V3C, (100) film, about 8 Å thick, with W for the outermost V; r2SCAN; average DOS within approximately ±0.2 eV of the Fermi level: 0.571 states/eV per atom
tetragonal FeCo₂Pt (I-4m2, no. 119), (100) facet, film 7.2 angstroms in thickness; HSE06; average DOS within approximately ±0.2 eV of the Fermi level: 0.287 states/eV per atom; spin polarization near EF: -29.08 %; largest single-site spin moment (m_max): 3.484 μB
rhombohedral BaSrPtGe (R3m, no. 160), (11-20) facet, film 6.6 angstroms in thickness; PBEsol; average DOS within approximately ±0.2 eV of the Fermi level: 0.959 states/eV per atom
Ca3In3Sn2 (Cmcm), (110) surface, 8.7 Å film; HSE06; average DOS within approximately ±0.2 eV of the Fermi level: 0.525 states/eV per atom
Zr₃O, (10-10)-oriented slab, ca. 8 Å thick; vdW-DF3-opt1; average DOS within approximately ±0.2 eV of the Fermi level: 0.810 states/eV per atom
GdAl, (110)-oriented slab, thickness ~8 Å, In replacing the outermost Al atoms; PBEsol; average DOS within approximately ±0.2 eV of the Fermi level: 1.159 states/eV per atom; spin polarization near EF: -7.43 %; largest single-site spin moment (m_max): 6.954 μB
monoclinic VAu (P2₁/m, no. 11); PBEsol; average DOS within approximately ±0.2 eV of the Fermi level: 0.776 states/eV per atom; ⟨vF⟩: 3.197 10⁵ m/s
rhombohedral LaScP₂ (R-3m, no. 166); r2SCAN; average DOS within approximately ±0.2 eV of the Fermi level: 0.100 states/eV per atom
LaCuZnGa2 (I-4m2); LDA; average DOS within approximately ±0.2 eV of the Fermi level: 0.411 states/eV per atom
K2NiF4-type Sr₂RuO₄; LDA; average DOS within approximately ±0.2 eV of the Fermi level: 0.465 states/eV per atom
HgSn3SbAs (P21/m), (010) surface, 8.2 Å film; r2SCAN; average DOS within approximately ±0.2 eV of the Fermi level: 0.316 states/eV per atom
tetragonal IrPt₈ (I4/mmm, no. 139), (001) facet, film 3.9 angstroms in thickness; optPBE-vdW; average DOS within approximately ±0.2 eV of the Fermi level: 1.458 states/eV per atom
Sc5In4Ga (P4/mmm); r2SCAN+SOC; average DOS within approximately ±0.2 eV of the Fermi level: 0.766 states/eV per atom
tetragonal TaW₂Mo (P4mm, no. 99); HSE06; average DOS within approximately ±0.2 eV of the Fermi level: 0.327 states/eV per atom; ⟨vF⟩: 8.298 10⁵ m/s
tetragonal ordered Hf₁.₅Zr₀.₅Pd (P4mm, no. 99); PBEsol; average DOS within approximately ±0.2 eV of the Fermi level: 0.645 states/eV per atom
La2BiTe (I41/amd), (110) surface, 9.2 Å film; PBEsol; average DOS within approximately ±0.2 eV of the Fermi level: 0.598 states/eV per atom
Sr₂MgAu, (110)-oriented slab, thickness: approx. 8 Å, indexing: ordered cell; r2SCAN (remark: doubtful); average DOS within approximately ±0.2 eV of the Fermi level: 0.930 states/eV per atom
CuAl2-type AgIn₂, (100) facet, film 13.6 angstroms in thickness; PBEsol; average DOS within approximately ±0.2 eV of the Fermi level: 0.441 states/eV per atom
tetragonal BaLa₄ (I4/mmm, no. 139), (101) facet, film 3.7 angstroms in thickness; HSE06; average DOS within approximately ±0.2 eV of the Fermi level: 1.341 states/eV per atom
monoclinic Sc₅ZrP₆ (C2/m, no. 12), (010) facet, film 16.7 angstroms in thickness; BEEF-vdW; average DOS within approximately ±0.2 eV of the Fermi level: 0.225 states/eV per atom
hexagonal CeCuAl (P-62m, no. 189); rMS-RPBEl; average DOS within approximately ±0.2 eV of the Fermi level: 1.914 states/eV per atom; spin polarization near EF: 74.02 %; largest single-site spin moment (m_max): 0.714 μB
hexagonal MoRu₇ (P-6m2, no. 187); r2SCAN+SOC; average DOS within approximately ±0.2 eV of the Fermi level: 0.847 states/eV per atom
tetragonal Tb₂BiO₂ (I4/mmm, no. 139); BEEF-vdW; average DOS within approximately ±0.2 eV of the Fermi level: 1.382 states/eV per atom; spin polarization near EF: -91.18 %; largest single-site spin moment (m_max): 5.730 μB
CrCoPt2 (I4/mmm), (100) surface, 5.6 Å film; LDA (remark: not the ground state); average DOS within approximately ±0.2 eV of the Fermi level: 1.846 states/eV per atom; spin polarization near EF: 10.96 %; largest single-site spin moment (m_max): 2.961 μB
TiSe2 (R-3m), sheet, 3 layers; LDA (VWN); average DOS within approximately ±0.2 eV of the Fermi level: 0.307 states/eV per atom
tetragonal RuGeSi (P4/nmm, no. 129), (001) facet, film 16.1 angstroms in thickness; vdW-DF2; average DOS within approximately ±0.2 eV of the Fermi level: 0.393 states/eV per atom
orthorhombic Ti₅Nb (Amm2, no. 38), (110) facet, film 7.8 angstroms in thickness; r2SCAN; average DOS within approximately ±0.2 eV of the Fermi level: 1.226 states/eV per atom
tetragonal Sc₄PdGa₃ (P4/mmm, no. 123); GAM; average DOS within approximately ±0.2 eV of the Fermi level: 0.532 states/eV per atom
orthorhombic TiPt₄ (Imma, no. 74), (001) facet, film 14.0 angstroms in thickness; r2SCAN; average DOS within approximately ±0.2 eV of the Fermi level: 0.809 states/eV per atom
Pd2AuIn2 (P4/mbm), (100) surface, 7.4 Å film; PBEsol; average DOS within approximately ±0.2 eV of the Fermi level: 0.398 states/eV per atom
La₃GeN, (100)-oriented slab, thickness: approx. 10 Å, indexing: ordered cell; PBEsol+SOC; average DOS within approximately ±0.2 eV of the Fermi level: 0.799 states/eV per atom
orthorhombic W₄Mo₄Cr (Fmmm, no. 69), (010) facet, film 9.3 angstroms in thickness; vdW-DF-C09 (remark: doubtful); average DOS within approximately ±0.2 eV of the Fermi level: 0.701 states/eV per atom